Simulation summary

| compound | space group | system | functional | remark | result |
|---|---|---|---|---|---|
| single Ag adatom on clean Si(100)-p(2×2) with buckled dimers | - | - | r²SCAN+rVV10 | - | distance to the nearest Si atom (at its lowest site) 2.49 Å; height above the clean surface's outermost atom (at its lowest site) 0.82 Å; Bader charge (at its lowest site) 0.03 e; magnitude of its Hirshfeld spin moment (at its lowest site) 0.00 μB |
| Ga-site-doped GaAs (F-43m) with 6.9×10²⁰ Y atoms per cm³ (3.12% of that sublattice) | - | periodically doped with neutral impurities, r2SCAN cell parameters from before doping, excluding SOC | DFT-r2SCAN | not checked against measurements | energy of the conduction valley at L relative to the band edge (undoped host) 0.409 eV; change on doping in the energy of the conduction valley at L relative to the band edge 0.006 eV |
| lone Ne atom on a substrate-free monolayer of hexagonal BN with one vacant N site | - | defect relaxes to a structure with nonequivalent sides, one referred to as upper, at the TS for threading through | r²SCAN+rVV10 | - | widening of the opening (mean in-plane move of the nearest atoms away from the guest) 0.56 Å |
| CHCCHCHCO* → CHCCHCHC* + O* on Ir(100) | - | - | RPBE//rev-vdW-DF2 | - | activation barrier from the adsorbed reactant 0.91 eV |
| In-Ga-O in the amorphous phase (In:Ga at. ratio 2:1) | - | In atom (bonded to 6 O; 2.22 Å from the defect) at an O vacancy (charge +2; the missing O was bonded to 4 In; nearest metals In at 2.2 Å, In at 2.3 Å, In at 2.3 Å, In at 2.5 Å and In at 3.6 Å) | HSE06 on r²SCAN geometries | such values missed their lab check, which had only other elements; a learned potential made the glass | quadrupole coupling C_Q of ¹¹⁵In 225 MHz |
| gas-phase dissociative ionization e⁻ + Ti(SiMe3)(OMe)3 → Ti(OMe)3 + SiMe3⁺ + 2 e⁻ | - | - | B2GP-PLYP-D3(BJ)//ωB97X-D3(BJ) | not checked against measurements | thermochemical threshold energy at 0 K 8.34 eV |
| Ni2Al3 | P-3m1 | Nb on Al's site, the lowest of the inequivalent sites, rich limits set by the pure elements or spontaneous vacancies, ignoring other compounds | DFT-r2SCAN | not checked against measurements | solution energy (Ni-rich, Nb from bulk Nb) 0.63 eV; solution energy (Al-rich, Nb from bulk Nb) 1.69 eV |
| MgO | Fm-3m | Na on Mg's site next to a vacancy of O, charge 0, spin 1/2, about C4v symmetry, nucleus: Mg with 5 O at 2.02 to 2.10 Å, 3.13 Å from the atom with the most spin, mean of 4 alike | PBEsol on HSE06 geometries | the isotropic part lacks core polarization | isotropic ²⁵Mg hyperfine coupling a -13.7 MHz; axial ²⁵Mg hyperfine coupling b (A∥ = a + 2b) -1.33 MHz |
| GaAs (F-43m) with F on 3.12% of the As sites (6.9×10²⁰ cm⁻³) | - | periodic doping, neutral dopants in a C_2v configuration, cell held at the pristine r2SCAN size and shape, no spin-orbit interaction | TASK on r²SCAN geometries | not checked against measurements | shift of the valence band edge on doping (aligned at the host's cores) -0.081 eV; spectral weight kept by the valence band edge 87 %; share of the valence band edge on F 0.3 %; shift of the conduction band edge on doping (aligned at the host's cores) 0.081 eV; spectral weight kept by the conduction band edge 81 %; share of the conduction band edge on F 0.1 % |
| monoclinic InGaZnO4 | P2/m | Ga vacancy complexed with a Sn substitutional on Ga, cation-ordered structure, total magnetic moment 1 μB for q = +1 and 2 μB for q = 0, metastable configuration at q = +1 | HSE06 + one-dimensional multiphonon theory | may be a broken-symmetry spin state; one charge is never the lowest (negative U); the spin is unsure; the carrier's state changes on the way, so the curve is extrapolated; from an extrapolated curve; other routes probably dominate; such values missed their lab check badly, and real capture can be far faster | direct multiphonon capture cross-section at 300 K (electron capture at charge +1) 1.6e-20 cm²; direct multiphonon capture cross-section at 150 K (electron capture at charge +1) 1.1e-21 cm²; direct multiphonon capture cross-section at 450 K (electron capture at charge +1) 2e-19 cm²; direct multiphonon capture coefficient at 300 K (electron capture at charge +1) 3.8e-13 cm³/s; activation energy of the capture cross-section near 300 K (electron capture at charge +1) 0.15 eV |
| a-Si3N4 surface at coverages of 4.3 nm⁻² for NH2 and 4.3 nm⁻² for NH | - | etch step (*N)2(*NH)Si(NH2) + HF(g) + NH3(g) → (*N)(*NH)SiF(NH2) + *NH + NH3(g) (HF breaking the Si-N back bond (to *N), with NH3 as the proton's relay), four-coordinate Si site, Si-N = 1.71/1.71/1.81/1.85 Å in the initial state, 1.81 Å bond dissociates, 1.16 nm² periodic cell | r²SCAN+rVV10 | one patch of a glass that a learned potential made; one site of one small amorphous model; the surface is metastable, as it has a lower form | highest occupied level of the slab (before the step, relative to vacuum) -4.52 eV; lowest unoccupied level of the slab (before the step, relative to vacuum) -0.78 eV |
| Cl-covered In0.5Ga0.5As(110) at a coverage of 4.1 Cl atoms/nm², starting from the clean surface | - | reaction Cl(g) → Cl(surface), surface area of 1.46 nm² per cell | rev-vdW-DF2//r²SCAN+rVV10 | r2SCAN+rVV10 missed its lab check on metals; a rebuilt layer, which a real surface needn't reach; the alloy is an ordered stand-in | mean reaction energy (from zero up to this coverage) -3.14 eV |
| amorphous In-Ga-Zn-O (In:Ga:Zn = 1:3:6) | - | Zn atom (bonded to 5 O; 3.82 Å from the defect) at interstitial H (charge +1; as a hydroxyl; nearest metals Ga at 2.4 Å, Zn at 2.6 Å, Zn at 2.6 Å, Ga at 2.8 Å and Zn at 3.1 Å) | LAK on r²SCAN geometries | such values missed their lab check; a learned potential made the glass | quadrupole coupling C_Q of ⁶⁷Zn -27.9 MHz |
| Ge–Ge bond scission in the Ge model cluster GeH2(GeH3)–GeH3 by F⁻(aq) | - | 6 additional explicit water molecules, 1 M etchant, direct pathway without adduct formation | ωB97M-V/SMD//B3LYP-D4 | this method missed its lab check | Gibbs energy of the reactant complex relative to the separated reactants (25 °C) 19.6 kJ/mol; Gibbs energy of the first intermediate relative to the separated reactants (with the bond broken and a new group on the center, 25 °C) 129.1 kJ/mol; Gibbs energy of the second intermediate relative to the separated reactants (with the bond broken and a new group on the center, 25 °C) 123.7 kJ/mol; Gibbs energy of the third transition state relative to the separated reactants (H transfer, 25 °C) 145.6 kJ/mol; Gibbs energy of the product complex relative to the separated reactants (25 °C) 50.0 kJ/mol |
| an O vacancy with added 2 H near the interface of amorphous ZrO2 on amorphous Al2O3 | - | 0.1 Å into the amorphous Al2O3 from interface 1 | DFT-HSE06 | one site in one model; the passivant doesn't stay bonded at the defect; the defect moves or rebonds away from this site; its depth differs with its charge | net spin moment (charge state +4) 0.00 μB |
| initially bare Si0.5Ge0.5(100), with buckled dimers (p(2×2)), after adsorbing 9.8 Cl per nm² | - | reaction Cl(g) → Cl(surface), 1.23 nm² cell | rev-vdW-DF2//r²SCAN+rVV10 | r2SCAN+rVV10 missed its lab check on metals; a rebuilt layer, which a real surface needn't reach; one random arrangement of the alloy | mean reaction energy (from zero up to this coverage) -3.46 eV |
| isolated Ti adatom on monolayer WS2 under 3% biaxial tensile strain | - | - | rev-vdW-DF2 | the same calculation in r2SCAN+rVV10 missed its lab check on barriers; a closer site of lower spin may have been missed | hopping diffusion barrier in the easiest direction 0.541 eV |
| cubic diamond (C) | - | Zr substitutional, global-minimum configuration found for each charge state | DFT-r2SCAN | - | relaxation volume (charge -1, Fermi level at the valence band top) 16.8 Å³; relaxation volume (charge -1, Fermi level at the conduction band bottom) 16.0 Å³; slope of the formation energy with tensile biaxial strain in the (001) plane (charge -1, Fermi level at the valence band top, minimum over orientations) -888 meV/%; slope of the formation energy with tensile biaxial strain in the (001) plane (charge -1, Fermi level at the valence band top, maximum over orientations) -763 meV/%; slope of the formation energy with tensile strain under uniaxial stress along [110] (charge -1, Fermi level at the valence band top, minimum over orientations) -438 meV/%; slope of the formation energy with tensile strain under uniaxial stress along [110] (charge -1, Fermi level at the valence band top, maximum over orientations) -376 meV/% |
| In-Zn-O in the amorphous phase (In:Zn at. ratio 1:5) | - | O atom (bonded to 4 Zn at 1.97 to 1.99 Å), pristine, quenched model 3 | HSE06 on r²SCAN geometries | such values missed their lab check; a learned potential made the glass | quadrupole coupling C_Q of ¹⁷O 1.14 MHz |
| barium and niobium co-doped ZrO2, antipolar orthorhombic phase (Pbca), at 6.25% and 12.5% of cation sites, respectively | - | zero stress, one Zr26Nb4Ba2O64 special quasirandom structure (SQS) | r²SCAN+rVV10 | - | mean Bader charge of Nb 2.86 e; mean Bader charge of Zr 2.68 e; mean Bader charge of Ba 1.54 e; mean Bader charge of O -1.32 e |
| Ge–Ge bond scission in the Ge model cluster Ge(OH)F2–GeH3 by F⁻(aq) | - | associative pathway, 3 additional explicit waters, etchant concentration 1 mol/L | PBE0-D3(BJ)/SMD//B3LYP-D4 | this method missed its lab check; B3LYP-D4 and ωB97M-V disagree, so the saddle may be misplaced; ωB97M-V's barriers for Ge and SiGe are far above those from measured etch rates | Gibbs energy barrier at 25 °C (largest rise from the reactants or any minimum reached first) 142.6 kJ/mol; log10 of the Eyring rate per bond in s⁻¹ (25 °C, 1 mol/L of etchant) -12.2 |
| interstitial H in the near-interface region of the HfO2/GaAs(110) system | - | 1.7 Å into the amorphous HfO2 from interface 2, the lower (110) face of GaAs against HfO2, bonded to 1 O at charge +1, bonded to 1 Ga + 1 Hf at charge -1, Fermi level at the VBM of GaAs, against H2 molecules | DFT-r2SCAN | one site in one model; the H stays a proton, with its electrons on the stack's own atoms; not checked against measurements | formation energy (charge 0) 0.96 eV |
| Re diffusion along the Σ7 (21-30)[0001] symmetric tilt grain boundary in hcp Ru | - | - | RPBE | the same calculation in r2SCAN missed its lab check | segregation energy from its most stable site in bulk Ru (negative if bound) -0.13 eV |
| hexagonal GaN | - | W substitutional on Ga, charge +2, spin 1/2, about Cs symmetry, nucleus: Ga with 4 N at 1.92 to 2.03 Å, 3.27 Å from the atom with the most spin, mean of 2 alike | r²SCAN on HSE06 geometries | the isotropic part lacks core polarization; in a test radical the isotropic part was over 25% off the all-electron value | isotropic ⁶⁹Ga hyperfine coupling a 49.3 MHz; axial ⁶⁹Ga hyperfine coupling b (A∥ = a + 2b) 2.36 MHz |